First-principles data

HSE06 + transition-state theory with a kT/h prefactor predicts that an unsaturated bond on three-coordinate Si (nearest neighbors Ge, O and Si) near the boundary between SiO2 and the (001) face of Si0.5Ge0.5 strained to the lattice parameter of Si (0.7 Å into the Si0.5Ge0.5 from interface 2, total charge 0, reaction: Si-H + H2O → Si-OH + H2) (remark: one path at one site in one model; the bonds that change differ from those named; an end point may not be fully relaxed; not checked against measurements) has a log10 of the ZPE-corrected forward rate constant in s⁻¹ at 125 °C of -5.9, a log10 of the ZPE-corrected forward rate constant in s⁻¹ at 400 °C of 2.0, a log10 k_−1 (k_−1 in s⁻¹, reverse step, ZPE-corrected) at 125 °C of -5.6 and a log10 k_−1 (k_−1 in s⁻¹, reverse step, ZPE-corrected) at 400 °C of 2.2.

HSE06 + transition-state theory with a kT/h prefactor gives a Si dangling bond (backed by three O) near the interface of SiO2 on Si(001) (model 3) (3.6 Å into the amorphous SiO2 from interface 2, total charge 0, reaction: Si-H + HCl → Si-Cl + H2) (remark: one path at one site in one model; not checked against measurements) a log10 of the ZPE-corrected forward rate constant in s⁻¹ at 125 °C of -7.2, a log10 of the ZPE-corrected forward rate constant in s⁻¹ at 400 °C of 1.2, a log10 k_−1 (k_−1 in s⁻¹, reverse step, ZPE-corrected) at 125 °C of -13.0 and a log10 k_−1 (k_−1 in s⁻¹, reverse step, ZPE-corrected) at 400 °C of -2.2.

r2SCAN + transition-state theory with a kT/h prefactor predicts that a near-interface N-Si2 dangling bond in the Si3N4/Si(001) system (3.0 Å into the amorphous Si3N4 from interface 1, total charge 0, reaction: N-H → bare N + H on a nearby anion) (remark: one path at one site in one model; not checked against measurements) has a log10 of the ZPE-corrected forward rate constant in s⁻¹ at 125 °C of -10.2, a log10 of the ZPE-corrected forward rate constant in s⁻¹ at 400 °C of -0.5, a log10 k_−1 (k_−1 in s⁻¹, reverse step, ZPE-corrected) at 125 °C of 0.6 and a log10 k_−1 (k_−1 in s⁻¹, reverse step, ZPE-corrected) at 400 °C of 5.8.

r2SCAN + transition-state theory with a kT/h prefactor predicts that a C dangling bond back-bonded to three Si atoms near the interface of SiO2 on the polar faces of 4H-SiC (model 3) (0.7 Å into the 4H-SiC from interface 2, the C face, (000-1), of 4H-SiC against SiO2, total charge 0, reaction: C-H → bare C + H in a nearby bond) (remark: one path at one site in one model; the bonds that change differ from those named; the same calculation in HSE06 missed its lab check) has a log10 of the ZPE-corrected forward rate constant in s⁻¹ at 125 °C of -31.3, a log10 of the ZPE-corrected forward rate constant in s⁻¹ at 400 °C of -13.0, a log10 k_−1 (k_−1 in s⁻¹, reverse step, ZPE-corrected) at 125 °C of 10.7 and a log10 k_−1 (k_−1 in s⁻¹, reverse step, ZPE-corrected) at 400 °C of 11.9.

RPBE + transition-state theory with a kT/h prefactor gives an O vacancy near the interface of HfSiO4 on Si(001) (2.7 Å into the amorphous HfSiO4 from interface 1, the upper (001) face of Si against HfSiO4, total charge 0, reaction: the O vacancy + H2 → 2 H on its cations) (remark: one path at one site in one model; not checked against measurements) a log10 of the ZPE-corrected forward rate constant in s⁻¹ at 125 °C of 4.1 and a log10 of the ZPE-corrected forward rate constant in s⁻¹ at 400 °C of 8.0.

r2SCAN + transition-state theory with a kT/h prefactor predicts that a Si dangling bond (backed by two Si and one O) near the interface of HfO2 on Si(001) (0.6 Å into the Si from interface 2, the lower (001) face of Si against HfO2, total charge 0, reaction: Si-H + H2O → Si-OH + H2) (remark: one path at one site in one model; not checked against measurements) has a log10 of the ZPE-corrected forward rate constant in s⁻¹ at 125 °C of -6.7, a log10 of the ZPE-corrected forward rate constant in s⁻¹ at 400 °C of 1.5, a log10 k_−1 (k_−1 in s⁻¹, reverse step, ZPE-corrected) at 125 °C of -19.4 and a log10 k_−1 (k_−1 in s⁻¹, reverse step, ZPE-corrected) at 400 °C of -6.0.